{"formula": "ZnSiAsP", "sg": "Cc", "xc": "r²SCAN", "mass per unit volume [g cm⁻³]": 4.11, "formation energy with respect to competing phases [meV per atom]": 4, "cohesive energy [eV per atom]": 3.44}
{"formula": "La4Au2O", "sg": "Fd-3m", "xc": "r²SCAN", "mass per unit volume [g cm⁻³]": 8.88, "formation energy with respect to competing phases [meV per atom]": 44, "cohesive energy [eV per atom]": 4.99, "N(E_F) [per eV per atom]": 0.70}
{"formula": "Sc17OsMo3O36", "sg": "P1", "xc": "r2SCANh", "mass per unit volume [g cm⁻³]": 4.72, "formation energy with respect to competing phases [meV per atom]": 39}
{"formula": "SrNi4Zn8", "sg": "I4/mmm", "xc": "r²SCAN", "mass per unit volume [g cm⁻³]": 7.57, "formation energy with respect to competing phases [meV per atom]": 38, "cohesive energy [eV per atom]": 2.68, "N(E_F) [per eV per atom]": 0.47}
{"formula": "Sr4RhPt", "sg": "C2/c", "xc": "r²SCAN", "mass per unit volume [g cm⁻³]": 5.54, "formation energy with respect to competing phases [meV per atom]": 11, "cohesive energy [eV per atom]": 3.50, "N(E_F) [per eV per atom]": 0.44}
{"formula": "Ga(SH)S", "sg": "Pna21", "xc": "r2SCAN+rVV10", "mass per unit volume [g cm⁻³]": 2.99, "formation energy with respect to competing phases [meV per atom]": 11, "cohesive energy [eV per atom]": 3.43}
{"formula": "Hg3Cd8TcTe12", "sg": "P1", "xc": "r2SCAN+rVV10", "mass per unit volume [g cm⁻³]": 6.27, "formation energy with respect to competing phases [meV per atom]": 100, "cohesive energy [eV per atom]": 2.37}
{"formula": "ScSeS", "sg": "P-1", "xc": "r2SCAN+rVV10", "mass per unit volume [g cm⁻³]": 4.09, "formation energy with respect to competing phases [meV per atom]": 54, "cohesive energy [eV per atom]": 5.04}
{"formula": "Hf2BeB3", "sg": "Pmm2", "xc": "r²SCAN", "mass per unit volume [g cm⁻³]": 10.49, "formation energy with respect to competing phases [meV per atom]": 4, "cohesive energy [eV per atom]": 6.73, "N(E_F) [per eV per atom]": 0.22}
{"formula": "ZnGeTeO6", "sg": "P312", "xc": "r²SCAN", "mass per unit volume [g cm⁻³]": 6.19, "formation energy with respect to competing phases [meV per atom]": 5, "cohesive energy [eV per atom]": 4.16}
{"formula": "Ba4Ta2O9", "sg": "P63/m", "xc": "r²SCAN", "mass per unit volume [g cm⁻³]": 6.59, "cohesive energy [eV per atom]": 6.54}
{"formula": "Lu2Sn2O7", "sg": "Fd-3m", "xc": "r²SCAN", "mass per unit volume [g cm⁻³]": 8.47, "formation energy with respect to competing phases [meV per atom]": -27, "cohesive energy [eV per atom]": 5.94}
{"formula": "KTaCl6", "sg": "R-3", "xc": "r2SCAN+rVV10", "mass per unit volume [g cm⁻³]": 3.44, "formation energy with respect to competing phases [meV per atom]": 7, "cohesive energy [eV per atom]": 4.00}
{"formula": "Y3Co4B4N3", "sg": "I4/mmm", "xc": "r²SCAN", "mass per unit volume [g cm⁻³]": 6.47, "formation energy with respect to competing phases [meV per atom]": 34, "cohesive energy [eV per atom]": 6.02, "N(E_F) [per eV per atom]": 0.22}
{"formula": "Nb2C", "sg": "P-3m1", "lab value": "density 7.85 g/cm³ (Mo2C type, x-ray); Nb2C (hexagonal, P63/mmc): cohesive energy 8.1 eV per atom (atomization energy from thermochemical data at 298 K)", "xc": "r²SCAN", "mass per unit volume [g cm⁻³]": 7.75, "formation energy with respect to competing phases [meV per atom]": 11, "cohesive energy [eV per atom]": 7.41, "N(E_F) [per eV per atom]": 0.27}
{"formula": "Sc6Al2O", "sg": "Fm-3m", "xc": "r²SCAN", "mass per unit volume [g cm⁻³]": 3.28, "formation energy with respect to competing phases [meV per atom]": 40, "cohesive energy [eV per atom]": 4.76, "N(E_F) [per eV per atom]": 0.82}
{"formula": "double perovskite Ba2MgWO6", "sg": "Fm-3m", "xc": "GGA-PBEsol", "mass per unit volume [g cm⁻³]": 7.32, "formation energy with respect to competing phases [meV per atom]": -59}
{"formula": "Ga(NO2)(NO3)4", "sg": "C2", "xc": "r2SCAN+rVV10", "mass per unit volume [g cm⁻³]": 2.49, "formation energy with respect to competing phases [meV per atom]": -10, "cohesive energy [eV per atom]": 3.81}
{"formula": "Hg27SeS26", "sg": "F-43m", "xc": "HSEsol", "mass per unit volume [g cm⁻³]": 7.74, "formation energy with respect to competing phases [meV per atom]": 1}
{"formula": "ZrCuCd", "sg": "Cmcm", "xc": "r²SCAN", "mass per unit volume [g cm⁻³]": 8.06, "formation energy with respect to competing phases [meV per atom]": 26, "cohesive energy [eV per atom]": 3.71, "N(E_F) [per eV per atom]": 0.46}
{"formula": "Pb7MgSn8Te16", "sg": "Cm", "xc": "HSEsol", "mass per unit volume [g cm⁻³]": 7.27, "formation energy with respect to competing phases [meV per atom]": 12}
{"formula": "MgIrO4", "sg": "Cmmm", "xc": "r²SCAN", "mass per unit volume [g cm⁻³]": 7.18, "formation energy with respect to competing phases [meV per atom]": 40, "cohesive energy [eV per atom]": 4.83, "N(E_F) [per eV per atom]": 0.26}
{"formula": "Zr5CuSb3", "sg": "P63/mcm", "xc": "r²SCAN", "mass per unit volume [g cm⁻³]": 7.85, "formation energy with respect to competing phases [meV per atom]": -60, "cohesive energy [eV per atom]": 5.20, "N(E_F) [per eV per atom]": 0.48}
{"formula": "La3AlC3", "sg": "P21/c", "case": "no spin", "xc": "r²SCAN", "mass per unit volume [g cm⁻³]": 6.05, "cohesive energy [eV per atom]": 5.65}
{"formula": "NdBrF2", "sg": "R-3m", "xc": "r2SCAN+rVV10", "mass per unit volume [g cm⁻³]": 5.73, "formation energy with respect to competing phases [meV per atom]": -14}
{"formula": "HgCd2O3", "sg": "C2/m", "xc": "r²SCAN", "mass per unit volume [g cm⁻³]": 8.89, "cohesive energy [eV per atom]": 2.84}
{"formula": "Y2Cu2Ag", "sg": "P4/mbm", "xc": "r2SCAN+rVV10", "mass per unit volume [g cm⁻³]": 6.84, "formation energy with respect to competing phases [meV per atom]": 34, "cohesive energy [eV per atom]": 4.26, "N(E_F) [per eV per atom]": 0.83}
{"formula": "Al5As3Se3", "sg": "Pmm2", "xc": "r²SCAN", "mass per unit volume [g cm⁻³]": 3.74, "formation energy with respect to competing phases [meV per atom]": 6, "cohesive energy [eV per atom]": 3.90}
{"formula": "HoSeBr", "sg": "Pmmn", "xc": "HSE06+D3", "mass per unit volume [g cm⁻³]": 6.21, "formation energy with respect to competing phases [meV per atom]": 29}
{"formula": "Ga2CrTe4", "sg": "P-3m1", "xc": "r2SCAN+rVV10", "mass per unit volume [g cm⁻³]": 5.65, "formation energy with respect to competing phases [meV per atom]": 43, "cohesive energy [eV per atom]": 3.21, "N(E_F) [per eV per atom]": 0.35}
{"formula": "AgCdInS3", "sg": "I-42d", "xc": "r2SCAN+rVV10", "mass per unit volume [g cm⁻³]": 4.87, "formation energy with respect to competing phases [meV per atom]": 8, "cohesive energy [eV per atom]": 3.36}
{"formula": "InSb2Te", "sg": "P4/mmm", "xc": "r2SCAN+rVV10", "mass per unit volume [g cm⁻³]": 6.91, "formation energy with respect to competing phases [meV per atom]": 74, "cohesive energy [eV per atom]": 2.83, "N(E_F) [per eV per atom]": 0.48}